Computed values

At the vdW-DF3-opt2 level, AuBr4K2 (P4/mmm, no. 123) shows a D(E) averaged from about 0.4 eV below to about 0.4 eV above EF of 0.303 states/eV per atom.
According to N12, a S-for-N substitution (SN) (site 1 of 6) in In2N6Sc3Y (P3m1, no. 156) (1-in-24 replacement) (remark: doubtful: it includes the strain energy of another functional's geometry) has a ΔE_sub of 0.40 eV.
At the GGA-PBEsol level, a vanadium-for-Nb substitution in MoNb2Ni (P4/mmm, no. 123) (1-in-16 replacement) (remark: doubtful: the result may have an error that comes from the set-up or the analysis) shows a ΔE_sub of -0.09 eV.
According to rev-vdW-DF2, the AlNi2P (010) surface (P2_1/c, no. 14) (film 8.2 angstroms in thickness) (remark: doubtful: it includes the strain energy of another functional's geometry) has an E_surf of 1.71 J/m2.
At the r2SCAN+D3(BJ)-ATM level, a neutral F interstitial in In3AlP3As (Cm) (32-atom cell, from the pure elements) (remark: doubtful: it includes the strain energy of another functional's geometry) shows a defect formation energy of -2.47 eV.
At the r²SCAN level, La2Y2Sn2O (I4/mmm) shows a cell volume per atom of 27.0 Å^3/atom.
At the GGA-PBEsol level, a Ga-for-Zn substitution (GaZn) (site 1 of 3) in YbZn11 (I4_1/amd, no. 141) (1-in-22 replacement) shows a ΔE_sub of 0.18 eV.
At the GGA-PBEsol level, Nb2PdS4 (P-1, no. 2) shows a D(E) averaged from about 0.4 eV below to about 0.4 eV above EF of 0.531 states/eV per atom.
At the HISS level, the (110) face of lithium gallate (LiGaO2) (I-42d, no. 122) (film 4.7 angstroms in thickness) shows a computed bandgap of 5.01 eV. As measured, bulk LiGaO2 (orthorhombic, Pna21) has a band gap of 5.6 eV.
According to SevenNet-0 (machine-learned potential), CsRbTe (P4/nmm, no. 129) has a G_VRH of 4.26 GPa, a VRH Young's modulus of 11.17 GPa, an elastic stiffness coefficient c11 of 15.24 GPa, an elastic stiffness coefficient c12 of 8.10 GPa, an elastic stiffness coefficient c13 of 5.97 GPa and an elastic stiffness coefficient c33 of 17.62 GPa.
According to r²SCAN, Ca3Ga3Ge2Rh (P-62m, no. 189) has a D(E) averaged from about 0.2 eV below to about 0.2 eV above EF of 0.562 states/eV per atom.
According to GGA-PBEsol, GeLaRu (P4/nmm, no. 129) has a formation energy per atom of -0.69 eV atom⁻¹.